r²SCAN gives a self-trapped electron polaron in magnesium tin nitride (space group No. 122) (remark: no self-trapped carrier was found) a self-trapping energy EST of 0.00 eV.